Simulation summary

* RaSn(BO3)2 (space group R-3): r2SCAN shifted to the HSE06 gap energy at which direct absorption first reaches 1 per micrometre 6.00 eV, calculated blueshift of the absorption onset from the bandgap 0.50 eV, energy at which direct absorption first reaches 10 per micrometre 6.58 eV, direct optical absorption coefficient α at λ = 589 nm 0.00 per μm, ideal solar cell efficiency for a 0.5 μm thick absorber with direct absorption only 0.0 %
* YbYS3 (space group Cmcm): r²SCAN average volume of ytterbium atoms by Bader partitioning 14.2 Å3, average volume of yttrium atoms by Bader partitioning 14.7 Å3, average volume of sulfur atoms by Bader partitioning 27.5 Å3
* Fe2Ni9Ir (space group P4/mmm): r²SCAN 3d orbital population per Fe atom (occupied states) 6.6, DOS-weighted average of E − E_F over occupied Fe 3d states -3.78 eV, 3d orbital population per Ni atom (occupied states) 8.8, DOS-weighted average of E − E_F over occupied Ni 3d states -2.50 eV, 5d orbital population per Ir atom (occupied states) 8.1, DOS-weighted average of E − E_F over occupied Ir 5d states -3.56 eV
* Ca2PtZn2 (space group C2/m): r²SCAN bulk modulus 48 GPa
* Ba4CaIr3O12 (space group C2/m): r²SCAN DOS at E_F 0.38 per eV per atom
* TiGaSb (space group P4/nmm): r²SCAN ε″ (interband, 3 eV) 23, ε″ (interband, 5 eV) 12
* Na2In3GaBr6 (space group C2/m): r2SCAN+rVV10 distance between the nearest sodium and bromine atoms 2.92 angstrom, distance between the nearest gallium and bromine atoms 3.06 angstrom, distance between the nearest indium and bromine atoms 3.13 angstrom
* Ti2Nb (space group P21/m): r²SCAN average Ti Bader charge 0.44 e, average Nb Bader charge -0.88 e
* Y8CP3Te4 (space group R-3m): r2SCAN+rVV10 real permittivity ε′ at 633 nm 9.2, imaginary part of the dielectric constant at a wavelength of 633 nm 6.6
* indium oxychloride (InOCl) (space group Pmmn): r2SCAN+rVV10 44 component of the elastic stiffness tensor in Voigt notation 11.8 GPa, 55 component of the elastic stiffness tensor in Voigt notation 16.0 GPa, 66 component of the elastic stiffness tensor in Voigt notation 48.4 GPa
* Ca2RhO4 (space group I41/acd): r²SCAN enthalpy of formation -2.24 eV per atom
* Ti4WMn5 (space group P4/mmm): r²SCAN logarithmic derivative of the magnetic moment with respect to volume 4.87, bulk modulus 153 GPa
* Sc4Pd4Pt5 (space group I4/m): r²SCAN principal EFG component V_zz at the Sc site -1.62 ×10²¹ V/m², electric field gradient asymmetry η at the scandium nucleus 0.29, Sc quadrupolar coupling constant C_Q (absolute value) 8.63 MHz, highest Sc NQR frequency 1.83 MHz, principal EFG component V_zz at the Pd site 6.11 ×10²¹ V/m², electric field gradient asymmetry η at the palladium nucleus 0.65
* Au2Sb (space group C2/m): r²SCAN bulk modulus 95 GPa
* ZnMn4S8 (space group F-43m): r²SCAN plasma energy ħω_p 2.13 eV, v_F,rms 3.10 ×10⁵ m/s, resistivity–mean free path product (ρλ) 36.6 ×10⁻¹⁶ Ω m², charge-current spin polarization P_j 100 %
* K2RhN2 (space group P-3m1): r²SCAN Rh 4d projected DOS at the Fermi level (states/eV per Rh atom) 0.25, N 2p projected DOS at the Fermi level (states/eV per N atom) 0.25